First-principles data

| Compound | Symmetry | Case | Method | Remark | Result |
|---|---|---|---|---|---|
| Nb | Im-3m | Y migration by the vacancy mechanism, on Nb's site, paired with a vacancy of Nb | r2SCAN | - | yttrium Bader net charge in the minimum-energy state 1.18 e; Y magnetic moment in the lowest-energy configuration 0 Bohr magnetons; ΔV_rel (ground state) 0.4 Å3; shortest Y–Nb interatomic distance in the most stable configuration 2.90 angstrom |
| reaction of Ta(NH₂)I₄ with NH₃ to form Ta(NH₂)₂I₃ and HI in the gas phase | - | - | ωB97M-V//ωB97X-D3(BJ) | - | Eckart tunnelling factor κ at 100 °C for the highest TS 1.2; Eckart tunnelling factor κ at 200 °C for the highest TS 1.1; Eckart tunnelling factor κ at 300 °C for the highest TS 1.1; Eckart tunnelling factor κ at 400 °C for the highest TS 1.1 |
| Al2SbAs | P-4m2 | Br on As's site, an ordered alloy, with the pure elements as reservoirs | rev-vdW-DF2 with HSE06 band edges | not checked against measurements | defect formation enthalpy with the Fermi energy at midgap 1.17 eV; equilibrium charge state for a mid-gap Fermi level 2 e |
| bare TiN(100) | - | O atom (in CH3O; bonded to C, and to Ti of the surface) of the adsorbed product of the step MeOH → OMe* + H* (MeOH dissociates at a bond to H), coverage 0.86 per nm² | PBEsol ΔSCF on r2SCAN+rVV10 geometries | not checked against measurements; the program warned about the relaxation's electronic state; the product may have lower forms | core-level O 1s binding-energy shift (relative to O bonded to H and C in gaseous MeOH, after adding the adsorbate-free surface's work function) -5.05 eV |
| Ir | #225 | freestanding NW (wire axis ∥ [100], D = 2.04 nm), 88 atoms in one repeat length | RPBE on rescaled r2SCAN geometries | this method missed its lab check on elements' work functions | Φ 4.98 eV |
| amorphous Ga2O3 | - | one Ne atom, at one cell's bottleneck, in a ring of 6 Ga and 6 O atoms, centred 0.73 Å from the nearest atom of the undisturbed glass, closest contact Ne to Ga 2.31 Å | PBE0-D3(BJ) on r2SCAN+rVV10 geometries | not checked against measurements; a learned potential made the glass; bonds of the glass change; the barrier is only a lower bound for its path; one of the path's saddles is unconfirmed, so the barrier may be too low; a lower path may be missing | gas permeation barrier, taken as the maximum insertion energy along the easiest path through the glass with respect to the free gas 3.12 eV; energy barrier for diffusion along the easiest path through the glass (highest point minus lowest-energy site) 2.84 eV |
| gaseous ScCl3(AsH3) | - | name: (arsine)trichloroscandium | binary-encounter-Bethe (BEB) theory on G0W0 levels//ωB97X-D3(BJ) | not checked against measurements | rate coefficient for ionization by electron impact (Maxwell–Boltzmann distribution, k_BT_e = 2 eV) 4e-16 m³/s; rate coefficient for ionization by electron impact (Maxwell–Boltzmann distribution, k_BT_e = 3 eV) 3.9e-15 m³/s; rate coefficient for ionization by electron impact (Maxwell–Boltzmann distribution, k_BT_e = 5 eV) 2.7e-14 m³/s; rate coefficient for ionization by electron impact (Maxwell–Boltzmann distribution, k_BT_e = 10 eV) 1.4e-13 m³/s |
| TiSi₂ | #63 | helium trapped by the silicon vacancy, vacancy-trapped He, energetically preferred among inequivalent Si sites, 6 Ti and 6 Si nearest neighbours, vacancy creation counted, relative to He gas, extracted Si to the pure element | r2SCAN+rVV10 on rescaled r2SCAN geometries | not checked against measurements | solution energy E_sol excluding zero-point energy 2.50 eV; E_sol incl. r2SCAN ZPE 2.58 eV |
| SiO₂(101) (α-cristobalite, 4.9 single silanols/nm²) | - | band of the Si-O stretch of OH bonded to Si (mixed with the motion of the slab's own bonds; the higher in wavenumber of 2 such; 2 modes per cell) at the reacting site after the step O-Hf(C5H5)(OH)2* + H2O → O-Hf(OH)3* + CpH (earlier: HfCp(NMe2)3 binds at O-H and loses NMe2 as HNMe2, then H2O replaces the grafted group's NMe2 with OH, releasing HNMe2 (twice)), cell area 1.6 nm² | r2SCAN+rVV10 | not checked against measurements; the product may have lower forms | absolute IR intensity A per cell (E-field perpendicular to the surface) 91 km/mol |
| single Ir adatom on clean tetragonal W₂N(001) (β-Mo₂N structure) | - | - | transition-state theory on RPBE with rev-vdW-DF2's prefactor | the same calculation in r2SCAN+rVV10 missed its lab check on barriers; the adatom is only metastable, as it can enter the surface; the adatom is metastable, as it's lower once it enters or rearranges the surface; the surface is metastable, as it has a lower form | hop frequency per pathway in the easiest direction at 25 °C 2.7e-14 s⁻¹; hop frequency per pathway in the easiest direction at 100 °C 3.9e-09 s⁻¹; hop frequency per pathway in the easiest direction at 250 °C 0.0030 s⁻¹; hop frequency per pathway in the easiest direction at 400 °C 5.5 s⁻¹ |
| a-GaZnO (Ga:Zn = 1:1) | - | O atom (bonded to 4 Zn at 1.90 to 1.98 Å), defect-free, melt-quenched sample 4 | r2SCAN with semicore states | such values missed their lab check; a learned potential made the glass | C_Q(¹⁷O) -1.34 MHz |
| fluorite CaF₂ | - | La–vacancy defect pair (La(Ca)–v(F)), minimum-energy configuration at every charge state | DD-r2SCAN | not checked against measurements | relaxation volume in charge state +1 with the Fermi level at the valence band maximum 10.5 Å3; charge-state +1 relaxation volume, Fermi level pinned to the conduction band edge 21.9 Å3 |